{"compound": "CdI2", "system": "sheet, two layers, turned 180°, I over a deeper I", "method": "PBE+D3(BJ)", "electron affinity [eV]": 3.9}
{"compound": "SiSSe", "system": "sheet", "method": "PBE+D3(BJ)", "remark": "doubtful", "electron affinity [eV]": 5.2}
{"compound": "BiSbSe2Te", "system": "2D form, two layers, turned 180°, Se over Sb", "method": "PBE+D3(BJ)", "electron affinity [eV]": 4.7}
{"compound": "MoSSe", "system": "2D form, two layers, turned 180°, S over a hollow", "method": "DFT-LDA", "remark": "doubtful", "electron affinity [eV]": 3.9}
{"compound": "GeC", "system": "2D form, two layers, parallel, C over C", "method": "SCAN", "electron affinity [eV]": 3.3}
{"compound": "Sb2Se2Te", "system": "2D form, two layers, parallel, Se over Te", "method": "r2SCAN+D3(BJ)", "electron affinity [eV]": 4.6}
{"compound": "InS", "system": "sheet, two layers, parallel, S over S", "method": "HSE06@PBE", "electron affinity [eV]": 4.4}
{"compound": "ordered In0.5Ga0.5S", "system": "2D form, two layers, turned 180°, S over Ga", "method": "PBE+D3(BJ)", "remark": "doubtful", "electron affinity [eV]": 4.2}
{"compound": "Sc2SeTe2", "system": "2D form, two layers, parallel, Te over Te", "method": "HSE03", "remark": "doubtful", "electron affinity [eV]": 4.7}
{"compound": "WS2", "system": "2D form, two layers, turned 180°, S over W", "method": "DFT-LDA", "electron affinity [eV]": 4.2}
{"compound": "WSe2", "system": "2D form, two layers, turned 180°, Se over Se", "method": "rev-vdW-DF2", "electron affinity [eV]": 3.8}
{"compound": "WTe2", "system": "sheet, two layers, parallel, Te over W", "method": "hybrid DFT (HSE06)", "remark": "doubtful: the step to a band edge, which was taken from another method's bands, may not hold here", "electron affinity [eV]": 3.5}
{"compound": "Bi2SeTe2", "system": "2D form, two layers, turned 180°, Te over Se", "method": "PBE+D3(BJ)", "remark": "doubtful", "electron affinity [eV]": 4.5}
{"compound": "WSeTe", "system": "2D form, two layers, parallel, Te over W", "method": "DFT-LDA", "remark": "doubtful", "electron affinity [eV]": 4.5}
{"compound": "TiSe2", "system": "sheet", "method": "PBE+D3(BJ)", "electron affinity [eV]": 5.6}
{"compound": "Tl2O", "system": "2D form, two layers, parallel, Tl over O", "method": "PBE+D3(BJ)", "electron affinity [eV]": 3.9}